First-principles data

| formula | symmetry | system | method | remark | surface energy per unit area [J m⁻²] |
|---|---|---|---|---|---|
| ErRh3Ge2 | Imma | (011) surface | r2SCAN meta-GGA | - | 1.83 |
| HfRuIrIn | P4₂/mmc, No. 131 | (001) surface | r2SCAN meta-GGA | - | 2.46 |
| Y₆Pt₇Ag | R3̄, No. 148 | (32̄1̄2) surface | r2SCAN meta-GGA | - | 1.22 |
| Ga₂GeO₅ | C2/c, No. 15 | (101̄) surface | r2SCAN meta-GGA | - | 1.19 |
| La₈LuSc₇SbAsSe₁₂S₈Br₂ | P1, No. 1 | (101) surface | r2SCAN meta-GGA | - | 0.65 |
| Na2BiSbO6 | P21/c | (100) surface | r2SCAN meta-GGA | - | 1.17 |
| Ba₂AuI₃ | P2₁/m, No. 11 | (101) surface | r2SCAN+rVV10 | - | 0.33 |
| PbLa₂S₄ | I4̄2d, No. 122 | (211) surface | r2SCAN meta-GGA | - | 0.62 |
| ScZrCu2As3 | P21/m | (101) surface | r2SCAN meta-GGA | - | 0.68 |
| Mg8MoSn7Sb16 | P-4 | (111) surface | r2SCAN+rVV10 | - | 0.73 |
| TiB31CN31 | R3m | (01-12) surface | r2SCAN meta-GGA | - | 2.44 |
| K4Cu3NiS5 | Pm | (101) surface | r2SCAN meta-GGA | - | 0.24 |
| Cs₄Bi₂O₅ | P2₁/m, No. 11 | (201̄) surface | r2SCAN+rVV10 | - | 0.25 |
| Cu₃TiO₄ | P2/m, No. 10 | (100) surface | r2SCAN+U+rVV10 | may be polar | 0.90 |
| Hf₃Co₂CuInSb₂ | Imm2, No. 44 | (011) surface, spin-restricted | r2SCAN meta-GGA | may be polar | 1.95 |
| MnSn3O8 | P2/c | (21-1) surface | r2SCAN+rVV10 | - | 1.62 |
| MgAl₂GeSb₄ | I4̄2m, No. 121 | (001) surface | r2SCAN+rVV10 | may be polar | 0.78 |
| Ca2Pd3Ag14 | R-3m | (10-14) surface | r2SCAN meta-GGA | - | 1.03 |
| Sc2PtGe6 | Cmmm | (151) surface | r2SCAN meta-GGA | - | 1.04 |
| Ba4Zn5As4O3 | I-4m2 | (107) surface, another cut | r2SCAN+rVV10 | may be polar | 0.75 |
| NbGaSi | Fdd2, No. 43 | (113) surface | r2SCAN meta-GGA | - | 1.88 |
| CaY₆TcSi₈O₂₈ | P1, No. 1 | (011̄) surface | r2SCAN meta-GGA | may be polar | 1.23 |
| Re₂OsGeAs₆ | I4/mmm, No. 139 | (101) surface | r2SCAN+rVV10 | - | 1.25 |
| BaLaPdGe | Pmmn, No. 59 | (001) surface | r2SCAN+rVV10 | - | 0.40 |